Compound, Symmetry, System, Theory, Remark, Result
AuIr2Te4, Fd-3m, "I incorporated on the Te sublattice, 1/32 substitution", GGA-PBEsol, doubtful: two programs disagree under PBEsol, substitution energy 0.43 eV
ordered Sr0.5Ca0.5Ag, P4/mmm, -, r2SCAN meta-GGA, -, density of states within about 0.2 eV of the Fermi level 0.753 states/eV per atom; mean Fermi velocity 5.086 10⁵ m/s
Ni5CoFe6Mn3, Cm, -, PET-OMat-S (machine-learned potential), -, shear modulus (Hill average) 92.77 GPa; Young's modulus (Hill average) 211.8 GPa; highest zone-centre vibration of the computed cell 287.8 cm⁻¹; energy of mixing from MnFe2Co2 and MnFe2Ni2 in the R-3m structure -0.145 meV/atom; Poisson's ratio (Hill average) 0.141; longitudinal speed of sound in a polycrystal 5.049 km/s
(110) Mn2As2O7 surface, C2/m, 10.4-Å-thick slab, HSE06 hybrid DFT, not the ground state, mean distance to the nearest neighbour 1.757 Å; distance between the film's outermost nuclei 9.605 Å; shortest distance between two atoms 1.661 Å
TiNb2Mn3, P4/mmm, -, GGA-PBEsol, -, density of states within about 0.4 eV of the Fermi level 0.706 states/eV per atom; spin polarisation near the Fermi level -6.65 %
RhAsSe, P213, -, PET-OMAD-S (machine-learned potential), -, longitudinal speed of sound in a polycrystal 5.375 km/s; transverse speed of sound in a polycrystal 3.054 km/s; elastic Debye temperature 390.7 K
(100) AuPb2I7 surface, P-1, 12.9-Å-thick slab, r2SCAN meta-GGA, -, electron affinity 5.04 eV
CuBaGe3, I4mm, -, PET-OMat-S (machine-learned potential), -, bulk modulus 58 GPa
Pb6SeS3Te2, C2, -, r2SCAN meta-GGA, -, energy of mixing from Pb3S2Te and Pb3Se2Te in the Immm structure 1.280 meV/atom
defect pyrochlore NbKO3, -, "Hf incorporated on the Nb sublattice, 1/8 substitution", GGA-PBEsol, "doubtful: the moment doesn't fit the electron count, so bands are partly filled on this k-mesh", net spin moment of the cell 0.806 μB; largest spin moment on one atom 0.047 μB
chalcopyrite CuBSe2, -, "Bi incorporated on the Cu sublattice, 1/10 substitution", PET-OMat-S (machine-learned potential), -, substitution energy 3.41 eV
(100) Al2GaP2Sb surface, I-4m2, 10.0-Å-thick slab, HSE06 hybrid DFT, doubtful: it includes the strain energy of another functional's geometry, surface energy 0.72 J/m²